compound & system & functional & remark & Fermi level above the amorphous InGaZnO$_4$ VBM at which charge states +4 and 0 have equal formation energy [eV] \\
\hline
an O vacancy with added 2 H near the interface of amorphous SiO2 on amorphous InGaZnO4 (model 2) & 5.7 Å into the amorphous SiO2 from interface 1 & TASK & one site in one model; the passivant doesn't stay bonded at the defect; includes a wider rearrangement of the stack; its depth differs with its charge; the same calculation in HSE06 missed its lab check & 0.68 \\